Calculated properties

Crystal & Space group & Case & Theory & Result \\
\hline
Sn$_3$STe$_5$ & #156 & - & HISS & density of states within about 0.2 eV of the Fermi energy 0.457 states/eV per atom \\
PdCu$_3$ & #63 & - & DFT-LDA & density of states within about 0.2 eV of the Fermi energy 0.337 states/eV per atom \\
Nb$_3$B$_4$ & #71 & sheared by +1.5% between the [010] and [001] axes & r2SCAN meta-GGA & density of states within about 0.2 eV of the Fermi energy 0.284 states/eV per atom; E(ε) − E(0) 1.766 meV/atom; shear stress 3.597 GPa \\
SrMgCu$_2$Zn$_2$ & #164 & - & DFT-LDA & density of states within about 0.2 eV of the Fermi energy 0.441 states/eV per atom \\
ZrNi$_4$In & #216 & - & HSE12+SOC & density of states within about 0.2 eV of the Fermi energy 0.507 states/eV per atom \\
TiAl5 & Cm & - & DFT-LDA & density of states within about 0.2 eV of the Fermi energy 0.526 states/eV per atom \\
ZrSi2 & Cmcm & -1.5% uniaxial strain along [100] & WC & density of states within about 0.2 eV of the Fermi energy 0.248 states/eV per atom \\
CsVSe$_2$ & #15 & - & v2-sregTM & density of states within about 0.2 eV of the Fermi energy 0.674 states/eV per atom; spin polarisation in the vicinity of the Fermi level -39.71 %; largest atomic spin magnetic moment 0.952 μ_B \\